Computed values

r2SCAN meta-GGA predicts that an O vacancy complexed with added fluorine near the interface of an Al2O3 film with its Ge(001) substrate (0.4 Å into the amorphous Al2O3 from interface 1, the upper (001) face of germanium against Al2O3) (remark: one site in one model; includes a wider rearrangement of the stack; its depth differs with its charge; not checked against measurements) has a F passivation (binding) energy vs. interstitial F at 5.1 Å depth in amorphous Al2O3, E_C − E_F = 0 in Ge, positive if bound of 0.72 eV.